Simulation summary

Sr2Ag3In in Cm, 3 GPa
functional: PET-MAD-S 1.6 (machine-learned potential)
cell volume per atom: 24.9 Å^3/atom

MgTiF6 in Fm-3m
functional: SevenNet-0+D3(BJ) (machine-learned potential)
cell volume per atom: 14.5 Å^3/atom